Calculated properties

aqueous [Ga(C2H4N4)(OH)(H2O)4]²⁺, octahedral, singlet, ligand bound by 1 ring N, protonated at ring N; ligand, in any protonation state: 3-amino-1,2,4-triazole
functional: ωB97M-V/SMD//B3LYP-D4 with no outer waters
Wiberg bond order from Ga to the ligand's ring N: 0.48
Wiberg bond order from Ga to hydroxide: 0.65
lowest Wiberg bond order from Ga to water: 0.34
highest Wiberg bond order from Ga to water: 0.36